Compound	Symmetry	Case	Theory	Remark	Result
CoSi2	Fm-3m	Mg on Si's site	DFT-PBEsol	not checked against measurements	formation energy above that of the most favorable Mg site, at the Co-rich extreme where the formation energy of a native defect falls to zero 0.00 eV; formation energy above that of the most favorable Mg site, at the Si-rich extreme where the formation energy of a native defect falls to zero 0.31 eV; relative formation energy of Mg (most stable site = 0) at chemical potentials midway between the two limits 0.10 eV
cubic Mo3Al	Pm-3n	Mg-for-Mo substitution	DFT (r2SCAN)	not checked against measurements	formation energy above that of the most favorable Mg site, at the Mo-rich extreme where the formation energy of a native defect falls to zero 1.94 eV; formation energy above that of the most favorable Mg site, at the Al-rich extreme where the formation energy of a native defect falls to zero 0.00 eV; relative formation energy of Mg (most stable site = 0) at chemical potentials midway between the two limits 0.56 eV
monoclinic CuAl	C2/m	Mg-for-Al substitution, Al(4i) site with d_NN = 2.50 Å (to Cu), cell angle β = 125°	DFT-PBEsol	not checked against measurements	formation energy above that of the most favorable Mg site, at the Cu-rich extreme where the formation energy of a native defect falls to zero 0.13 eV; formation energy above that of the most favorable Mg site, at the Al-rich extreme where the formation energy of a native defect falls to zero 0.13 eV; relative formation energy of Mg (most stable site = 0) at chemical potentials midway between the two limits 0.13 eV
tetragonal Al3Zr	I4/mmm	Mg-for-Al substitution, Wyckoff position 4e (Al), D0_23 phase	DFT-PBEsol	not checked against measurements	formation energy above that of the most favorable Mg site, at the Al-rich extreme where the formation energy of a native defect falls to zero 1.05 eV; formation energy above that of the most favorable Mg site, at the Zr-rich extreme where the formation energy of a native defect falls to zero 0.04 eV; relative formation energy of Mg (most stable site = 0) at chemical potentials midway between the two limits 0.04 eV
tetragonal Al3Ti	I4/mmm	Mg-for-Al substitution, Al 2b site, D0_22 structure	RPBE	not checked against measurements	formation energy above that of the most favorable Mg site, at the Al-rich extreme where the formation energy of a native defect falls to zero 1.13 eV; formation energy above that of the most favorable Mg site, at the Ti-rich extreme where the formation energy of a native defect falls to zero 0.00 eV; relative formation energy of Mg (most stable site = 0) at chemical potentials midway between the two limits 0.00 eV
tetragonal CuAl2	I4/mcm	Mg-for-Cu substitution	DFT-PBEsol	not checked against measurements	formation energy above that of the most favorable Mg site, at the Cu-rich extreme where the formation energy of a native defect falls to zero 1.99 eV; formation energy above that of the most favorable Mg site, at the Al-rich extreme where the formation energy of a native defect falls to zero 0.65 eV; relative formation energy of Mg (most stable site = 0) at chemical potentials midway between the two limits 1.32 eV